Simulation summary

Task: estimate the r²SCAN+rVV10 result for a Ti atom (bonded to 4 O) of gaseous tetrakis(tert-butoxo)titanium (Ti(OtBu)4) (isolated-molecule calculation).
Answer: shortest Ti-O bond distance 1.80 Å and maximum bond distance r_max(Ti–O) 1.81 Å

Q: What does r²SCAN+rVV10 give for the reaction O-H* + Ta(NMe2)5 → O-Ta(NMe2)4* + HNMe2 (first ligand exchange) on α-cristobalite SiO2(101) with 4.9 single silanols per nm² (1.63 nm² cell) (remark: this method missed its lab check on barriers; a lower path may exist; the saddle may be that of another motion)?
A: The Ea from an intermediate is 0.17 eV, the ΔETS with reactants at infinite separation as reference is -0.86 eV, the reverse barrier from the adsorbed products is 1.08 eV and the effective energy barrier including the desorption step (largest climb from any state to any later state) is 0.76 eV.

Task: estimate the PBE0-D3(BJ)//ωB97X-D3(BJ) result for the gas-phase dissociative electron attachment e⁻ + SnF4(NHMe2) → SnF3(NHMe2)⁻ (as loosely held pieces) + F (remark: not checked against measurements).
Answer: thermochemical threshold Eth(0 K) 1.36 eV

Task: estimate the harmonic transition-state theory on r²SCAN+rVV10//rev-vdW-DF2 result for the surface reaction Ti(NH)Cl4(ads) + H(ads) → Ti(NH)Cl3(ads) + HCl(ads) on N/Ti-terminated TiN(100) (remark: the same calculation in rev-vdW-DF2 missed its lab check on barriers; only an estimate, as no saddle converged; a reactant or product has no intact minimum).
Answer: log10 k_fwd (s⁻¹ per site, unit coverages) at 200 °C -5.3, log10 k_fwd (s⁻¹ per site, unit coverages) at 300 °C -2.0 and log10 k_fwd (s⁻¹ per site, unit coverages) at 400 °C 0.3

Task: estimate the r2SCAN result for an O atom (bonded to 1 In, 1 Ga and 1 Zn; 2.77 Å from the defect) at interstitial H (charge +1; as a hydroxyl; nearest metals In at 2.5 Å, Zn at 2.5 Å, Zn at 2.5 Å, Ga at 2.7 Å and Ga at 3.0 Å) in a-In–Ga–Zn–O with cation ratio In:Ga:Zn = 3:1:2 (remark: such values missed their lab check; a learned potential made the glass).
Answer: electric quadrupole coupling constant C_Q of the O-17 nucleus 6.43 MHz and quadrupolar asymmetry parameter ηQ 0.38

Task: estimate the RPBE//rev-vdW-DF2 result for the reaction CH2N* → CH2* + N* on Al-terminated RuAl(100) (remark: not checked against measurements).
Answer: ΔE_rxn (species adsorbed separately) 0.27 eV

Q: What does HSE06 on r²SCAN geometries give for an O atom (bonded to 1 Ga and 3 Zn; 3.93 Å from the defect) at interstitial H (charge +1; as a hydroxyl; nearest metals In at 2.5 Å, Zn at 2.5 Å, Zn at 2.5 Å, Zn at 2.7 Å and In at 2.8 Å) in a-In–Ga–Zn–O with cation ratio In:Ga:Zn = 1:1:4 (remark: such values missed their lab check; a learned potential made the glass; includes a lasting rearrangement of the glass)?
A: The electric quadrupole coupling constant C_Q of the O-17 nucleus is -2.67 MHz.

Task: estimate the r²SCAN + Boltzmann transport with electron-phonon scattering result for Cu3Au-type HfIr3 (remark: this method missed its lab check on Hall coefficients for a constant mean free path).
Answer: low-field Hall coefficient R0 at T = 295 K 3.86 ×10⁻¹⁰ m³/C and phonon-limited Hall mobility μH at 295 K 37 cm²/Vs

Task: estimate the HSE06 result for HfNiSi (Pnma) (r2SCAN structure, axes b < a < c) (remark: its Fermi surface is small, so slight doping could change this greatly).
Answer: resistivity–mean free path product for transport along a, constant-λ approximation 197 ×10⁻¹⁶ Ω m², ρ₀λ product along b (constant mean free path approximation) 106 ×10⁻¹⁶ Ω m², ρλ along the c axis at constant λ 186 ×10⁻¹⁶ Ω m² and ρ0λ from the directionally averaged conductivity in the constant-mean-free-path approximation 151 ×10⁻¹⁶ Ω m²

Q: What does HSE06 on r²SCAN geometries give for an O atom (bonded to 1 In, 1 Ga and 1 Zn; 3.41 Å from the defect) at an O vacancy holding one H (charge -1; as H on metal; the missing O was bonded to 1 Ga and 2 Zn; nearest metals Ga at 1.8 Å, Zn at 2.3 Å, Zn at 2.7 Å, In at 3.1 Å and Ga at 3.8 Å) in low-density amorphous InGaZnO4 (4.75 g/cm³) (remark: such values missed their lab check; a learned potential made the glass; metals trap two of the electrons, and in HSE06 such forms are almost never as stable as charge +1)?
A: The electric quadrupole coupling constant C_Q of the O-17 nucleus is 4.82 MHz.

Task: estimate the transition-state theory on rev-vdW-DF2//r²SCAN+rVV10 result for the reaction [C5H7O2]* + Hf(NMe2)4 → NMe2* + [C5H7O2]Hf(NMe2)3* (Hf(NMe2)4 = tetrakis(dimethylamido)hafnium) at a full inhibitor layer of acetylacetone (enol) (bound by Hacac + OH* → C5H7O2* + H2O; 2.8 per nm²) on w-CoO(0001) with a bridging OH density of 5.7 × 10¹⁴ cm⁻² (Co native oxide model) (1.40 nm² supercell, gas pressure 10 Pa) (remark: not checked against measurements; a higher saddle may lie on the way; a surface atom is drawn up, over an unknown barrier; an unconfirmed saddle; other bonds change too; this method nearly closes the oxide's gap; with estimated vibrations).
Answer: log10(net TOF / s⁻¹) at 150 °C, without competing reactions -39.2, log10(net TOF / s⁻¹) at 250 °C, without competing reactions -32.8 and log10(net TOF / s⁻¹) at 350 °C, without competing reactions -28.4

Q: What does r2SCAN give for an O atom (bonded to 2 In and 1 Zn; to 2 In and 2 Zn without the defect; 2.28 Å from the defect) at an O vacancy holding one H (charge +1; as H on metal; the missing O was bonded to 1 In, 1 Ga and 1 Zn; nearest metals Zn at 1.8 Å, Ga at 2.0 Å, In at 2.7 Å, Zn at 3.3 Å and Zn at 3.4 Å) in a-In–Ga–Zn–O with cation ratio In:Ga:Zn = 5:1:6 (remark: such values missed their lab check; a learned potential made the glass)?
A: The electric quadrupole coupling constant C_Q of the O-17 nucleus is 5.02 MHz and the quadrupolar asymmetry parameter ηQ is 0.62.

Task: estimate the r²SCAN+rVV10 result for a neutral Mg atom on Ga's site in H-covered GaN(000-1) (H on three top atoms in four, 1.05 nm² cell) (remark: the polar slab has an unscreened field).
Answer: Bader charge of the Mg atom (in the second atomic layer) 1.70 e, Bader charge of the Mg atom (in the fourth atomic layer) 1.70 e and Bader charge of the Mg atom (in the sixth atomic layer) 1.69 e

Q: What does LAK on r²SCAN geometries give for a Zn atom (with a share of the trapped electrons; neighbours O at 1.97, 1.97 and 2.01 Å; nearest metal Zn at 2.51 Å; 5.08 Å from the defect) at an O vacancy holding one H (charge -1; as H on metal; the missing O was bonded to 4 Zn; nearest metals Zn at 1.8 Å, Zn at 1.8 Å, Zn at 2.2 Å, Zn at 2.7 Å and Zn at 3.3 Å) in amorphous Ga-Zn oxide (Ga:Zn = 1:5) (remark: such values missed their lab check; a learned potential made the glass; metals trap two of the electrons, and in HSE06 such forms are almost never as stable as charge +1; the sign means little, as η is near 1)?
A: The C_Q (e²qQ/h) of ⁶⁷Zn is 9.8 MHz and the quadrupolar asymmetry parameter ηQ is 0.91.

Task: estimate the HSE06 (partly with r²SCAN force constants) + T-matrix and Boltzmann transport result for W_C in 4H-silicon carbide (P63mc, #186) (4H phase, hexagonal carbon site, charge state 0, W displaced on relaxation as in a vacancy-interstitial pair, defect density 1e20 cm^-3, averaged over crystal directions) (remark: the same calculation in r2SCAN missed its lab check; from a small supercell, whose images affect the defect strongly).
Answer: phonon thermal conductivity at room temperature with the defect's mass mismatch but unchanged force constants 138 W/(m·K) and lattice thermal conductivity at room temperature with defect scattering from force-constant changes only 230 W/(m·K)

Task: estimate the r²SCAN+rVV10 result for polar orthorhombic Hf0.5Zr0.5O2 whose cation sites are 3.12% Ga and 3.12% Sc, with 1.56% of the O sites vacant to compensate (zero stress, single Hf15Zr15GaScO63 SQS, homogeneous polarization switching via Pbcm, O ions crossing the cation planes).
Answer: average anion displacement relative to the cations 0.716 Å and average effective charge carried by an anion during switching -2.02 e

Q: What does r²SCAN + Boltzmann transport with a constant mean free path give for 413 MAX phase AlN3Ti4 (r2SCAN lattice parameters and atomic positions) (remark: this method missed its lab check; the bands' parts of the mean Hall coefficient nearly cancel, so unequal scattering could change even its sign)?
A: The apparent carrier concentration from the magnitude of the mean Hall coefficient at 295 K is 1.72 ×10²² cm⁻³ and the Hall mobility μH at 295 K per nanometer of mean free path is 0.685 cm²/Vs.

Q: What does r²SCAN + Boltzmann transport with a constant relaxation time give for AgAuCd2 (Fm-3m, #225) (r2SCAN lattice parameters and atomic positions) (remark: this method missed its lab check on Hall coefficients for a constant mean free path; the lattice has imaginary phonons at 295 K in one or more functionals)?
A: The low-field Hall coefficient R0 at T = 295 K is 0.332 ×10⁻¹⁰ m³/C.

Q: What does HSE06 give for a vacant N site near the interface of SiO2 on Si3N4 (4.6 Å deep in amorphous Si3N4 measured from interface 1, site bonded to 3 Si atoms, Fermi level at its own VBM, N2 molecules as reservoir) (remark: one site in one model; not checked against measurements)?
A: The formation energy of the 0 charge state is 3.69 eV, the formation energy of the -1 charge state is 6.74 eV and the formation energy of the -2 charge state is 10.60 eV.

Task: estimate the r²SCAN+rVV10 result for H-terminated Si(110) (one H per top Si atom) with 4.8 H per nm² replaced by Br (1.25 nm² slab cell).
Answer: average Bader charge on added Br atoms coordinated to 1 Si -0.67 e and d_Br-Si (avg.), added Br bound to 1 Si 2.247 Å

Task: estimate the B2GP-PLYP-D3(BJ)//ωB97X-D3(BJ) result for Cl⁺ fragment ion production via e⁻ + TaCl4Br → TaCl3Br + Cl⁺ + 2e⁻ in the gas phase (remark: not checked against measurements).
Answer: thermochemical threshold Eth(0 K) 16.60 eV

Q: What does scalar-relativistic r²SCAN give for a neutral Sn atom interacting with a neutral Pt atom in vacuum (lowest-energy electronic solution found, vs. two non-interacting atoms) (remark: not checked against measurements)?
A: The energy relative to the separated atoms at R = 0.4 Å is 8485.5 eV, the energy relative to the separated atoms at R = 0.45 Å is 5904.5 eV, the energy relative to the separated atoms at R = 0.5 Å is 4247.6 eV, the energy relative to the separated atoms at R = 0.6 Å is 2356.8 eV, the energy relative to the separated atoms at R = 0.7 Å is 1356.3 eV and the energy relative to the separated atoms at R = 0.8 Å is 801.4 eV.

Q: What does HSE06 on r²SCAN+rVV10 geometries give for a 3-layer stack of MoS2 in AbA CaC AcA stacking (sites lettered from the bottom, anions in capitals) (remark: not checked against measurements)?
A: The calculated band gap is 1.60 eV.

Q: What does RPBE give for O diffusion in bulk Mo (remark: the same calculation in r2SCAN missed its lab check)?
A: The energy of O in the substitutional position above its ground-state configuration there is 0.15 eV and the relative stability of the O interstitial (energy above the lowest-energy O state there) is 0.00 eV.

Q: What does a collision-limit estimate on CCSD(T)//PBE0-D3(BJ) give for the gas-phase reaction CoF2 → CoF + F (remark: not checked against measurements; the program warned about an electronic state; a large T1 diagnostic)?
A: The upper-bound log10 k(p→∞) at 200 °C, with k in s⁻¹ is -42.1, the upper-bound log10 k(p→∞) at 300 °C, with k in s⁻¹ is -31.9 and the upper-bound log10 k(p→∞) at 400 °C, with k in s⁻¹ is -24.7.

Q: What does HSE06 (partly with r²SCAN force constants) + T-matrix and Boltzmann transport give for H_i in cubic boron nitride (defect charge +1, carrier-phonon scattering not included) (remark: the same calculation in r2SCAN missed its lab check on dopants that give free carriers; the defect's scattering is probably a little low; from a small supercell, whose images affect the defect strongly; rough, as an atom is too loosely held to be harmonic)?
A: The phononic thermal conductivity at room temperature with 1 × 10¹⁷ defects per cubic centimeter is 903 W/(m·K), the phonon thermal conductivity at room temperature and a defect density of 1 × 10¹⁸ cm⁻³ is 889 W/(m·K), the lattice thermal conductivity (LTC) with 1 × 10^19 defects/cm^3 at room temperature is 787 W/(m·K), the phonon thermal conductivity at room temperature and a defect density of 1 × 10²⁰ cm⁻³ is 484 W/(m·K) and the κL at room temperature with 1 × 10²¹ defects/cm³ is 187 W/(m·K).

Q: What does rev-vdW-DF2 give for Si(nPr)Cl3 adsorbed on bare Ru(0001) (coverage 0.99 per nm², reacted: split into SiC3H7Cl2 (on Ru) and Cl (on Ru), 1 Si-Cl bond opened) (remark: the same calculation in r2SCAN+rVV10 missed its lab check; other products may be lower)?
A: The adsorption energy with surface reaction, referenced to the gas-phase molecule (exothermic negative) is -3.01 eV.

Q: What does LDA give for perovskite SrTiO3 with 1 Hf for Ti in 4 formula units ((111) film at 0% biaxial strain, space group P1, pseudocubic axes a ≤ b ≤ c) (remark: not checked against measurements; for one orientation of the dopants; omits the quantum motion that keeps real SrTiO3 non-polar; includes local shifts around the defects)?
A: The average a-axis polar displacement of titanium atoms is 0.019 Å, the average Ti polar off-centering along b is 0.027 Å and the site-averaged Ti polar displacement δc is 0.069 Å.

Task: estimate the scalar-relativistic r²SCAN result for a neutral Cu atom interacting with a neutral Se atom in vacuum (classical trajectories on the repulsive branch of the lowest potential curve found, Cu impinging on stationary Se, laboratory impact energy) (remark: not checked against measurements).
Answer: nuclear stopping cross section at 180 eV 321 eV Å², nuclear stopping cross section at 541 eV 620 eV Å², nuclear stopping cross section at 1805 eV 1160 eV Å² and nuclear stopping cross section at 5414 eV 1770 eV Å²

Q: What does ωB97M-V/SMD//B3LYP-D4 with no outer waters give for the aqueous [NbO(O2)(OH)(H2O)3] complex (distorted pentagonal bipyramidal, singlet, ligand bound by 2 O; ligand, in any protonation state: peroxide)?
A: The highest occupied orbital eigenvalue εH is -9.162 eV, the LUMO energy (may be a diffuse state) is 0.630 eV, the gas-to-solution transfer energy (continuum solvent model) is -217.3 kJ mol⁻¹ and the dipole moment is 14.41 D.

Task: estimate the RPBE//rev-vdW-DF2 result for the reaction SiCl2* → SiCl* + Cl* on Ni/Si-terminated NiSi(010) (axes b < a < c) (remark: not checked against measurements).
Answer: ΔE_rxn (species adsorbed separately) -0.40 eV

Q: What does rev-vdW-DF2 give for the reaction HCHO* → CH2* + O* on Al-terminated γ-TiAl(110) (remark: a structure isn't fully relaxed)?
A: The C-O bond length in the transition state (breaking bond) is 2.17 Å, the ν_imag of the transition state (magnitude, slab frozen) is 318 1/cm, the net Bader charge of the adsorbate at the transition state is -2.01 e and the ZPE correction to Ea,fwd is -0.12 eV.